Calculated properties

La2Au6In (Fm-3m), on the lattice of Sr2Au6In by vdW-DF-cx (remark: doubtful) => electronic density of states near the Fermi level (within about 0.2 eV) 0.553 states/eV per atom
Ti2Nb3Ru5 (P4/mmm), +4.5% shear strain between [001] and [110] by TM => electronic density of states near the Fermi level (within about 0.2 eV) 0.903 states/eV per atom
FeIr8 (I4/mmm) by MVS => electronic density of states near the Fermi level (within about 0.2 eV) 0.829 states/eV per atom, spin polarization P close to the Fermi level 17.71 %, largest atomic spin magnetic moment 3.163 μ_B
Y2Sc2O (P4/mmm), at 6 gigapascals by r2SCAN-L => electronic density of states near the Fermi level (within about 0.2 eV) 1.040 states/eV per atom
Re3Ir (Pm-3m), -1% biaxial strain in the (001) plane by LDA+SOC => electronic density of states near the Fermi level (within about 0.2 eV) 0.728 states/eV per atom, mean magnitude of the group velocity on the Fermi surface 5.367 10⁵ m/s
Mn6NiBi2 (P-62m), biaxially strained by -3% in the (10-10) plane, cell otherwise fixed by rev-vdW-DF2 => electronic density of states near the Fermi level (within about 0.2 eV) 0.610 states/eV per atom, largest atomic spin magnetic moment 3.515 μ_B
CrSi (P2_1/c), uniaxial [100] strain of -3% by M06-SX => electronic density of states near the Fermi level (within about 0.2 eV) 0.142 states/eV per atom
Au4Cu3 (I4/mmm) by optPBE-vdW => electronic density of states near the Fermi level (within about 0.2 eV) 0.300 states/eV per atom
Cd3LaZr2 (P4/mmm), keeping the Mg3LaZr2 lattice by DFT-PBEsol => electronic density of states near the Fermi level (within about 0.2 eV) 1.022 states/eV per atom
Ba3Ga2Ge2 (Immm), -1.2% equibiaxial strain in (001) by DFT (LDA) => electronic density of states near the Fermi level (within about 0.2 eV) 0.396 states/eV per atom
TaNb2W4Ru (R-3m) by GAM => electronic density of states near the Fermi level (within about 0.2 eV) 0.588 states/eV per atom
TiFeCo4 (F-43m) by DFT-PBEsol => electronic density of states near the Fermi level (within about 0.2 eV) 1.091 states/eV per atom, spin polarization P close to the Fermi level -58.25 %, largest atomic spin magnetic moment 2.718 μ_B
Nb3Se (Pm-3n) by AM05 => electronic density of states near the Fermi level (within about 0.2 eV) 0.556 states/eV per atom
MoV2C (Cmcm) by DFT-r2SCAN => electronic density of states near the Fermi level (within about 0.2 eV) 0.454 states/eV per atom
PdPbI6 (R-3m), +1.5% equibiaxial strain in (0001) by DFT-HSE06 (remark: doubtful: the k-mesh, or the interpolation on it, may be too coarse) => electronic density of states near the Fermi level (within about 0.2 eV) 0.106 states/eV per atom
Co2BiO6 (P-31m) by r2SCAN-L => electronic density of states near the Fermi level (within about 0.2 eV) 0.585 states/eV per atom, spin polarization P close to the Fermi level -67.10 %, largest atomic spin magnetic moment 0.413 μ_B
CV2 (P-3m1), uniaxial [0001] strain of +2.4%, laterally clamped by DFT-PBEsol => electronic density of states near the Fermi level (within about 0.2 eV) 0.513 states/eV per atom, mean magnitude of the group velocity on the Fermi surface 2.065 10⁵ m/s, energy relative to the unstrained structure 8.472 meV per atom, σ_uniaxial (tensile > 0) 10.46 GPa
BaNiPb3 (I4mm) by DFT-PBEsol => electronic density of states near the Fermi level (within about 0.2 eV) 0.388 states/eV per atom
ordered GaAsSe1.5Te1.5 (P2/m), uniaxial [010] strain of -0.5% by r2SCAN+SOC => electronic density of states near the Fermi level (within about 0.2 eV) 0.367 states/eV per atom
δ-WN by DFT (LDA) => electronic density of states near the Fermi level (within about 0.2 eV) 0.522 states/eV per atom, mean magnitude of the group velocity on the Fermi surface 7.030 10⁵ m/s
ZrAu2Al (P63/mmc), -0.8% biaxial strain in the (0001) plane by DFT (LDA) => electronic density of states near the Fermi level (within about 0.2 eV) 0.522 states/eV per atom, energy relative to the unstrained structure 2.001 meV per atom, mean in-plane stress σ_∥ (positive = tensile) -2.250 GPa
PtAu5 (P2/m) by DFT-PBEsol => electronic density of states near the Fermi level (within about 0.2 eV) 0.335 states/eV per atom
CrV3P4 (Pm) by DFT-PBEsol => electronic density of states near the Fermi level (within about 0.2 eV) 0.561 states/eV per atom
Ir4Pt5 (I4/mmm) by DFT-PBEsol => electronic density of states near the Fermi level (within about 0.2 eV) 1.418 states/eV per atom
CaMg3La2Ni4 (C222) by DFT-r2SCAN => electronic density of states near the Fermi level (within about 0.2 eV) 0.653 states/eV per atom
Sc2TaC2 (C2/c), -1% equibiaxial strain in (001) by DFT-HSE06 => electronic density of states near the Fermi level (within about 0.2 eV) 0.258 states/eV per atom, energy relative to the unstrained structure 3.228 meV per atom, mean in-plane stress σ_∥ (positive = tensile) -3.655 GPa
CuInSn6 (R-3), uniaxial [1-100] strain of -3.6% by optB88-vdW (remark: doubtful) => electronic density of states near the Fermi level (within about 0.2 eV) 0.442 states/eV per atom, energy relative to the unstrained structure 0.249 meV per atom
VMn3 (Pm-3m) by MS-B86bl => electronic density of states near the Fermi level (within about 0.2 eV) 1.371 states/eV per atom, mean magnitude of the group velocity on the Fermi surface 3.586 10⁵ m/s
V5S4 (I4/m), -0.5% uniaxial strain along [001] by MS-B86bl => electronic density of states near the Fermi level (within about 0.2 eV) 0.591 states/eV per atom
NiAl3 (Pmmm), -1.6% equibiaxial strain in (001) by DFT-r2SCAN => electronic density of states near the Fermi level (within about 0.2 eV) 0.356 states/eV per atom, mean magnitude of the group velocity on the Fermi surface 8.248 10⁵ m/s, mean in-plane stress σ_∥ (positive = tensile) -1.782 GPa
YNi4InAl2 (R-3m) by vdW-DF2 => electronic density of states near the Fermi level (within about 0.2 eV) 0.595 states/eV per atom
FeCoIn (P3m1) by WC => electronic density of states near the Fermi level (within about 0.2 eV) 0.922 states/eV per atom, spin polarization P close to the Fermi level -50.02 %, largest atomic spin magnetic moment 2.733 μ_B